At the HSE06 hybrid DFT level, a Pt_{i} center in α-Al2O3 in R-3c (charge +1, spin 1/2, about C1 symmetry, nucleus: Al with 6 O at 1.84 to 2.01 Å, 4.0 Å from the atom with the most spin) shows a ²⁷Al quadrupolar coupling constant of 2.39 MHz, an EFG asymmetry parameter η of 0.58, an atomic spin population (Voronoi partitioning) of 0.006 electrons, a s-projected spin magnetization within the atom's PAW sphere of 0.001 electrons, a spin-up minus spin-down p occupation in the atom's PAW sphere of 0.002 electrons and a d contribution to the site's PAW-sphere spin magnetisation of 0.001 electrons.

According to r2SCAN ΔSCF on HSE06 geometries, an O atom (bonded to 1 Ga at 1.79 Å, 1 Zn at 1.95 Å and 1 In at 2.23 Å; 2.7 Å from the defect's centre; 5.0 Å into the amorphous InGaZnO4 from the interface) at an O vacancy (charge +2; 6.3 Å into the amorphous InGaZnO4 from the interface) in a stack of amorphous HfO2 film on amorphous InGaZnO4 (remark: atoms' shifts narrowly missed their lab check; one small model of the interface; includes a wider rearrangement of the stack; atoms move off their sites) has an O 1s core-level shift relative to the same atom in the defect-free structure of 0.18 eV.

According to r2SCAN + one-dimensional multiphonon theory with HSE06 coupling, the Zn_{Ga}-N_{O} associate in indium gallium zinc oxide (InGaZnO4) in P2/m (with its cations ordered, on the O site with 2 Ga + 2 Zn neighbours at a mean 2.03 Å, net spin 1 μB at charge -1 and 0 μB at charge -2) (remark: the pair isn't bound at some charges; such values missed their lab check badly, and real capture can be far faster) has a direct multiphonon electron capture cross-section at 300 K, charge state -1 of 6.7e-21 cm².

According to r2SCAN+rVV10, an unsupported 8-cation-layer ZrO2 (100) slab cleaved from the tetragonal P42/nmc phase (indexed on a 3.6 × 3.6 × 5.2 Å cell, with 3 H2O taken up on each face per 37 Å² cell) (remark: not checked against measurements; it may have no barrier to the lower form; only metastable) has an energy measured from the monoclinic (P21/c) bulk and a reservoir of free H2O at 0 K of 27.4 meV per cation and an excess energy over the most stable geometry identified for the same slab of 8 meV per cation.

At the rev-vdW-DF2//r2SCAN+rVV10 level, the etch step (*Ge)(*GeH)2Ge• + HF(g) → (*Ge)(*GeH)2GeF + H(g) (the dangling bond taking F from HF) on Ge(110) whose top-layer Ge atoms each carry one H (1.36 nm² cell) (remark: not checked against measurements) shows a reaction energy at infinite separation of both reactants and products of 1.25 eV.

According to ωB97X-D3(BJ), the gas-phase proton-transfer reaction In(OH)2Cl + H2O → In(OH)3 + HCl has an In-O distance (new bond, first product) of 1.97 Å, a first-product Mayer bond order for the newly created In–O bond of 1.04, a Hirshfeld charge of In in the first product of 0.83 e, a new H–Cl bond length in the second product of 1.28 Å and a H–Cl Mayer bond order in the second product (new bond) of 0.99.

According to HSE06 + one-dimensional multiphonon theory, Mn on Y's site in cubic Y2O3 in Ia-3 (on the Y site with 6 O neighbours at a mean 2.28 Å, net spin 4 μB at charge +2 and 3 μB at charge +1) (remark: the same atoms are lower as another defect; the host also self-traps holes; such values missed their lab check badly, and real capture can be far faster) has a direct multiphonon hole capture cross-section at 300 K, charge state +1 of 7.2e-22 cm², a direct multiphonon hole capture cross-section at 450 K, charge state +1 of 1.7e-20 cm², a direct multiphonon hole capture coefficient at 300 K for the defect in charge state +1 of 5e-15 cm³/s and an activation energy of the hole capture cross section near 300 K for charge state +1 of 0.23 eV.

At the optB88-vdW//rev-vdW-DF2 level, the elementary step CH3CH2OH* → CH3CH2O* + H* on F-covered Rh(111) with 9.9 preadsorbed F atoms per nm² (1.01 nm² cell) (remark: not checked against measurements) shows a surface reaction energy ΔE, each adsorbate in its own cell of 0.83 eV.

At the r2SCAN on r2SCAN+rVV10 geometries level, a surface Zn atom (bonded to 4 O; 1.4 Å below the adsorbate-free surface's top heavy atom) beside the adsorbed product of the step O-ZnEt* + OH → O-Zn(OH)* + Et (earlier: ZnEt2 binds at O-H and loses Et as C2H6) on hydroxylated wurtzite ZnO(0001) (5.6 bridging OH/nm²) (coverage 0.92 per nm²) (remark: the slab has an unscreened polarization field; the product may have lower forms) shows a Bader effective charge of zinc in the ground state of 1.28 e and a Bader charge of Zn with the core hole (hole charge included) of 1.84 e.

At the HSE06 hybrid DFT level, Co on Hf's site in HfO2 in P42/nmc (remark: this method missed its lab check on levels) shows a 300 K emission peak width (FWHM) for capture of a CBM electron by the -1 charge state of 0.72 eV.

According to a mean-field microkinetic model on r2SCAN+rVV10//rev-vdW-DF2 (worse than guessing on published processes), thermal ALD of Cu on Cu(111) from Cu(hfac)(cod), then NH3, then H2 (doses: 10 Pa for 2 s then 100 Pa for 10 s then 100 Pa for 10 s, with 5 s purges, cod: 1,5-cyclooctadiene, hfac: hexafluoroacetylacetonate) (remark: this model missed its lab check; the precursor already loosens a ligand as it lands; the model has no sink for the precursor's carbon, so any that stays limits growth; no growth of Cu, with solid C favoured; that may be false, as this functional puts deposition too far uphill; a gap in growth may be false, as a full layer can jam in the model) has a net Cu growth per cycle at 200 °C of 0.00 atoms/nm².

At the r2SCAN on r2SCAN+rVV10 geometries level, the reaction Ga-O + H2 → Ga-H + H-O of one molecule with one Ga-O bond in vitreous Ga2O3 (at one 1.92 Å bond picked as typical, with the attacked Ga bonded to 5 O, and the leaving O to 3 Ga at angles of 113° and 115° to the bond) (remark: not checked against measurements; a learned potential made the glass; the search is unsure in glasses with a metal) shows an initial-state energy (molecule next to the bond) referenced to the free gas and the bare glass of 0.75 eV.

According to harmonic transition-state theory on r2SCAN+rVV10//rev-vdW-DF2, the reaction SiCl* → Cl* + Si* on Ru/Si-terminated CsCl-type RuSi(110) precovered with 6.2 P per nm² (0.97 nm² cell) (remark: the same calculation in rev-vdW-DF2 missed its lab check on clean surfaces' barriers; the surface itself rearranges; the barrier may be too high, as the path starts above the reactants' lowest state) has a 300 °C reverse rate constant per site at unit coverages, log10(k/s⁻¹) of 12.2.

At the CCSD(T)//ωB97X-D3(BJ) level, the gas-phase addition of HI to MoOCl3 to form Mo(OH)Cl3I (remark: not checked against measurements) shows an enthalpy of reaction at 298 K of 9.1 kJ mol⁻¹.

At the transition-state theory on HSE06-D3(BJ)//r2SCAN+rVV10 level, the etch step ClF(g) → Cl (on the site's own Si) + F (on the site's own Si), with the surface's Si-Si (the named bond) and Si-F parted, and Si-F formed (the first reaction of ClF near the Si-Si back bond of (*Si)3SiF) on Si(111) whose top-layer Si atoms each carry one F (1.15 nm² cell) (remark: r2SCAN+rVV10 missed its lab check on barriers; another bond may react more easily) shows a log10(rate/s⁻¹) per free site, from the gas at 1 Torr and 25 °C of -10.4, a log10(rate/s⁻¹) per free site, from the gas at 1 Torr and 250 °C of -4.6 and a log10(rate/s⁻¹) per free site, from the gas at 1 Torr and 600 °C of -1.3.

According to DFT (PBEsol), the band of the symmetric C-H stretch of CH2 bonded to C and Ir (mixed with the antisymmetric C-H stretch of CH3 bonded to C; one mode per cell) at the reacting site before the step Et* + H* → C2H6 (earlier: C2H6 dissociates at a bond to H) on uncovered (111) face of iridium (1.0 nm² cell) has an average length of the stretching bonds of 1.103 Å.

According to r2SCAN ΔSCF on r2SCAN+rVV10 geometries, a C atom (bonded to H and 2 C, and to 2 Mo of the surface; one of 2 alike) of intact adsorbed (benzene)(1,3-cyclohexadiene)ruthenium on uncovered (110) face of molybdenum (coverage 0.89 per nm²) (remark: not checked against measurements; partly dissociated, with a bond stretched by over 18%) has a core-level C 1s binding-energy shift (relative to C bonded to H, 2 C and Ru in gaseous Ru(C6H6)(chd), a weighted mean over 7 such atoms, after adding the adsorbate-free surface's work function) of -0.78 eV, an initial-state part of the C 1s shift (relative to C bonded to H, 2 C and Ru in gaseous Ru(C6H6)(chd), a weighted mean over 7 such atoms, after adding the adsorbate-free surface's work function) of 1.79 eV and a final-state (screening) part of the C 1s shift (relative to C bonded to H, 2 C and Ru in gaseous Ru(C6H6)(chd), a weighted mean over 7 such atoms, after adding the adsorbate-free surface's work function) of -2.57 eV.

At the r2SCAN meta-GGA level, an O atom (neighbours Ga at 1.89 Å (which has 3 O), In at 2.14 Å (5 O), In at 2.29 Å (5 O), In at 2.29 Å (6 O); 2.27 Å from the defect) at an O vacancy (charge 0; the missing O was bonded to 2 In and 1 Ga; nearest metals Ga at 1.5 Å, In at 1.6 Å, In at 2.3 Å, In at 3.2 Å and In at 3.5 Å) in amorphous mixed oxide of indium, gallium and zinc in the atomic proportions 10:1:1 (remark: not checked against measurements; a learned potential made the glass; with the core hole its sign may differ) shows an O 1s BE shift (initial state only) vs. mean O BE of the defect-free film of 0.78 eV and an O 1s binding energy shift in the initial-state approximation, relative to the same atom without the defect of 0.49 eV.

At the TASK level, aluminum vacancy near the interface of (0001)-oriented Al0.25Ga0.75N with Al2O3 (6.0 Å into the Al0.25Ga0.75N from interface 1, the Ga face, (0001), of Al0.25Ga0.75N against Al2O3, at a site bonded to 4 N) (remark: one site in one model; the same calculation in HSE06 missed its lab check) shows an effective electron correlation energy, U_eff, of the defect in charge state -1 of 0.46 eV and an effective electron correlation energy, U_eff, of the defect in charge state -2 of 0.44 eV.

At the HSE06 on r2SCAN geometries level, an O atom (of a hydroxyl; neighbours Zn at 1.96 Å (which has 5 O), Ga at 2.07 Å (4 O), Zn at 2.09 Å (4 O); H at 0.995 Å; 1.0 Å from the defect) at interstitial H (charge -1; as a hydroxyl; nearest metals Zn at 2.4 Å, In at 2.6 Å, Ga at 2.6 Å, Ga at 2.6 Å and Zn at 2.7 Å) in amorphous mixed oxide of indium, gallium and zinc in the atomic proportions 1:3:6 (remark: such values missed their lab check; a learned potential made the glass; metals trap two of the electrons, and in HSE06 such forms are almost never as stable as charge +1) shows a C_Q (e²qQ/h) of ¹⁷O of -3.64 MHz and an EFG asymmetry parameter η of 0.21.

At the RPBE//rev-vdW-DF2 level, SiH3SiH2SiH2 adsorbed on (112)-oriented, Si-terminated tetragonal MoSi2 after prior adsorption of 8.1 Cl atoms/nm² (1.24 nm² cell) (remark: the same calculation in rev-vdW-DF2 missed its lab check on clean surfaces; the surface itself rearranges; the layer rearranges into a higher form than its reference, and a lower one may exist; the layer has a lower arrangement that the search missed; may include a further rebuilding of the surface) shows a reaction energy of formation from gaseous SiH4 and gaseous H2 of 1.69 eV and a change in adsorption energy relative to the clean surface (positive = weaker binding) of 1.88 eV.

At the r2SCAN meta-GGA level, an O atom (neighbours Zn at 2.00 Å (which has 4 O), In at 2.11 Å (5 O), In at 2.17 Å (5 O), In at 2.26 Å (4 O); 2.55 Å from the defect) at an O vacancy with one H 2.4 Å away (charge 0; as H on metal; the missing O was bonded to 2 In and 2 Zn; the metals nearest to the vacant site are In at 1.8 Å, In at 2.0 Å, In at 2.5 Å, Zn at 2.5 Å and Zn at 2.8 Å) in amorphous mixed oxide of indium, gallium and zinc in the atomic proportions 5:1:6 (remark: not checked against measurements; a learned potential made the glass; it may ionize in a larger cell; this form is never the stable one in HSE06) shows a ¹⁷O isotropic hfcc of -39.1 MHz, a ¹⁷O hyperfine principal value (smallest in magnitude) of -30.4 MHz, an intermediate-magnitude ¹⁷O A-tensor principal component of -30.8 MHz and a largest-magnitude ¹⁷O A-tensor principal component of -56.1 MHz.

According to HSE06 on r2SCAN geometries, an In atom (neighbours O at 2.08, 2.12, 2.13, 2.17, 2.23 and 2.35 Å; nearest metal Ga at 2.90 Å; 2.51 Å from the defect) at interstitial H (charge +1; as a hydroxyl; nearest metals Ga at 2.4 Å, Ga at 2.5 Å, In at 2.5 Å, Ga at 2.7 Å and Ga at 3.3 Å) in amorphous indium-gallium oxide (1:5 In:Ga) (remark: such values missed their lab check, which had only other elements; a learned potential made the glass) has an indium-115 quadrupolar coupling C_Q of 204 MHz and an EFG asymmetry parameter η of 0.31.

At the HSE06-D3(BJ)//r2SCAN+rVV10 level, the reaction Sc(CH3COO)3* + 3 H* (on O) → Sc vacancy holding 3 H + Sc(CH3COO)3(g) at a top Sc atom (originally bonded to 5 O) on clean Sc2O3(111), bixbyite (D5_3) structure (1.67 nm² cell) (remark: not checked against measurements; a state may be metastable) shows an etch product desorption energy of 5.83 eV.

At the HSE06 hybrid DFT level, the Sc_{Si}-N_{C} associate in 4H-SiC in P63mc (in its lowest form at each charge) (remark: not checked against measurements) shows a P_min (q = 0), lowest principal value of the elastic dipole tensor P_ij (P > 0 for expansion) of 3.6 eV, a middle principal value of the elastic dipole tensor P_ij at q = 0 (positive = expands the crystal) of 9.5 eV and a highest principal component of the elastic dipole tensor, P_max (charge state 0, positive for expansion of the host) of 15.0 eV.

According to r2SCAN meta-GGA, an O atom (bonded to 3 In; 3.57 Å from the defect) at an O vacancy holding one H (charge -1; as H on metal; the missing O was bonded to 3 In and 1 Zn; nearest metals In at 1.6 Å, In at 2.0 Å, Zn at 2.1 Å, In at 2.7 Å and In at 3.4 Å) in amorphous mixed oxide of indium, gallium and zinc in the atomic proportions 5:1:3 (remark: not checked against measurements; a learned potential made the glass; it may ionize in a larger cell; metals trap two of the electrons, and in HSE06 such forms are almost never as stable as charge +1; without the cell's charged background, about 0.2 eV higher per unit of positive charge; with the core hole its sign may differ) has an O 1s BE shift (initial state only) vs. mean O BE of the defect-free film of -0.11 eV and an O 1s binding energy shift in the initial-state approximation, relative to the same atom without the defect of -0.07 eV.

According to LC-ωPBE-D3(BJ)/SMD//B3LYP-D4, HBr attack on an In(OH)2(H2O)-AsH2 cluster representing InAs with In–As bond rupture in aqueous medium (3 further explicit waters, etchant at 1 mol/L, its parts already together, a path on which the metal first binds the new group) (remark: this method missed its lab check; includes the metal's uptake of water; the metal may hold too few waters) has a first transition-state free energy referenced to the reactants at infinite separation (indium–bromine bond formation, 25 °C) of -34.5 kJ mol⁻¹ and a G_rel of the product complex (25 °C, reference: infinitely separated reactants) of -28.7 kJ mol⁻¹.

At the RPBE on rescaled r2SCAN geometries level, the bound H–vacancy pair, with the vacancy on the Hf site, in hafnium boride (HfB2) in P6/mmm (remark: not checked against measurements) shows a base-10 logarithm of the number of vacancies per host atom needed to bind half of the hydrogen atoms at 100 °C of -18.0, a base-10 logarithm of the number of vacancies per host atom needed to bind half of the hydrogen atoms at 400 °C of -10.4 and a base-10 logarithm of the number of vacancies per host atom needed to bind half of the hydrogen atoms at 800 °C of -6.9.

At the RPBE//r2SCAN+rVV10 level, the reaction O-H* + SiH2Cl2 → O-SiH2Cl* + HCl (first ligand exchange) on hydroxylated anatase-phase TiO2 (001), terminal OH site density 4.7 per nm² (1.28 nm² cell) (remark: r2SCAN+rVV10 missed its lab check on barriers; other bonds change too; the saddle covers only part of the step) shows an apparent barrier referenced to separated reactants of 0.85 eV and an overall kinetic barrier for reaction and desorption (largest cumulative climb between any state and a later one) of 0.85 eV.

According to ωB97M-V/C-PCM//B3LYP-D4, the reaction of H3O⁺(aq) with the GeO2 model cluster Ge(OH)3-OGe(OH)3 that hydrolyzes the Ge–O bond (4 further explicit waters, etchant at 1 mol/L, associative path) (remark: this method missed its lab check; in ωB97M-V/SMD it lies below a neighboring minimum, so is no barrier from that side; probably too high, as the hydronium must stay beside the bond) has a G(TS2) − G(separated reactants) for H transfer at 25 °C of 40.3 kJ mol⁻¹ and a Gibbs free energy of TS3 (H transfer) relative to the separated reactants at 25 °C of 35.4 kJ mol⁻¹.

At the RPBE on r2SCAN geometries level, Sn on Nb's site in Nb2N in P-31m (remark: not checked against measurements) shows a heat of solution of tin (references: bulk Sn and bulk Nb) of 3.08 eV.

At the LAK ΔSCF on r2SCAN geometries level, the nearest metal to an H on metal at an O vacancy holding two H (charge +2) in amorphous In-Ga-Zn oxide (In:Ga:Zn = 1:1:2) (remark: not checked against measurements; a learned potential made the glass; some sites include a lasting rearrangement of the glass) shows a Zn 2p binding energy shift scatter (1σ, 6 sites where the selected atom is Zn) of 0.21 eV.